DFT results

Task: estimate the r2SCAN+D3(BJ)-ATM result for ordered Nb2In0.5Ga0.5B [P-6m2].
Answer: electronic DOS in a window of about ±0.4 eV centered on the Fermi energy 0.308 states/eV per atom

Q: What does BEEF-vdW give for Ta7Ni6 [R-3m]?
A: The electronic DOS in a window of about ±0.4 eV centered on the Fermi energy is 0.958 states/eV per atom.

Q: What does DFT (PBEsol) give for cadmium substituting for cobalt in L10 CoPt (1-in-16 replacement)?
A: The electronic DOS in a window of about ±0.4 eV centered on the Fermi energy is 1.120 states/eV per atom, the spin polarization near EF is -56.80 %, the total spin moment per cell is 33.68 Bohr magnetons and the largest single-site spin moment (m_max) is 1.917 Bohr magnetons.

Q: What does r2SCAN+SOC give for Sr2Ir2GaGe [P4mm]?
A: The electronic DOS in a window of about ±0.4 eV centered on the Fermi energy is 0.465 states/eV per atom.

Task: estimate the LDA (VWN) result for Mg2LaPd [Cmcm].
Answer: electronic DOS in a window of about ±0.4 eV centered on the Fermi energy 0.610 states/eV per atom

Q: What does DFT (r2SCAN) give for a neutral silicon monovacancy (site 6 of 7) in TaSi7C8 [Cm] (32-atom supercell)?
A: The electronic DOS in a window of about ±0.4 eV centered on the Fermi energy is 0.150 states/eV per atom.

Q: What does r2SCAN+SOC give for lithium substituting for silver in AgCu3 [R-3m] (Li doping level: 12.5%)?
A: The electronic DOS in a window of about ±0.4 eV centered on the Fermi energy is 0.264 states/eV per atom.

Q: What does DFT (LDA) give for silver substituting for platinum in PtNi3CuAl3 [P4mm] (1-in-4 replacement)?
A: The electronic DOS in a window of about ±0.4 eV centered on the Fermi energy is 0.411 states/eV per atom.

Q: What does DFT (r2SCAN) give for ScGe2 [P21/m]?
A: The electronic DOS in a window of about ±0.4 eV centered on the Fermi energy is 0.390 states/eV per atom, the isotropic shear modulus μ (Hill approximation) is 57.25 GPa, the Hill-averaged Young's modulus is 140.1 GPa, the VRH Poisson's ratio is 0.223, the longitudinal sound speed in the polycrystalline material is 5.302 km s⁻¹ and the S-wave velocity of the polycrystalline material is 3.164 km s⁻¹.

Q: What does DFT (PBEsol) give for BaPd5 [P6/mmm]?
A: The electronic DOS in a window of about ±0.4 eV centered on the Fermi energy is 0.865 states/eV per atom.

Task: estimate the DFT (r2SCAN) result for sulfur substituting for phosphorus in La4GePTe2 [P2/m] (1-in-4 replacement).
Answer: electronic DOS in a window of about ±0.4 eV centered on the Fermi energy 0.356 states/eV per atom

Q: What does mBEEF give for MgAg2AsS4 [I-4]?
A: The electronic DOS in a window of about ±0.4 eV centered on the Fermi energy is 0.312 states/eV per atom.